Pd4CuIn3 in P4/mmm, #123 by MS1 (remark: doubtful: it includes the strain energy of another functional's geometry) → formation energy from the elements -0.45 eV per atom
BaCu3 in R-3m, #166 by GGA-PBEsol → formation energy from the elements -0.01 eV per atom
ZrCuAuZn in F-43m by MACE-MPA-0 (machine-learned potential) → formation energy from the elements -0.32 eV per atom
Ga2AlB2As5 in Cm, #8 by DFT-LDA (remark: doubtful: it includes the strain energy of another functional's geometry) → formation energy from the elements -0.09 eV per atom
CaCd2Al2Se6 in P1 by GGA-PBEsol → formation energy from the elements -0.86 eV per atom
MgCdZnTe2Se in C2 by r2SCAN+rVV10 (remark: doubtful: it includes the strain energy of another functional's geometry) → formation energy from the elements -0.76 eV per atom
BaSr2In4O9 in R32, #155 by DFT-LDA (remark: doubtful: it includes the strain energy of another functional's geometry) → formation energy from the elements -2.30 eV per atom
EuLaPt2Zn2 in P-3m1, #164 by GGA-PBEsol → formation energy from the elements -0.80 eV per atom
Ta2CuAl in I4/mmm, #139 by SOGGA → formation energy from the elements -0.08 eV per atom
ordered Mg0.5Zn0.5GeAs2 in I-4, #82 by DFT-LDA → formation energy from the elements -0.14 eV per atom
Al2SSe2 in I4_1md, #109 by GGA-PBEsol → formation energy from the elements -0.86 eV per atom
NaInH4 in Cmcm by r2SCAN meta-GGA → formation energy from the elements -0.03 eV per atom
InGaYP3 in P6_3mc, #186 by r2SCAN+rVV10 → formation energy from the elements -0.60 eV per atom
PtSiGe in Pmn2_1, #31 by DFT-LDA → formation energy from the elements -0.45 eV per atom
Cs5H4F in R-3m by AM05 (remark: doubtful: it includes the strain energy of another functional's geometry) → formation energy from the elements -0.63 eV per atom
NaTlAu2Te2 in P-3m1, #164 by TM → formation energy from the elements -0.27 eV per atom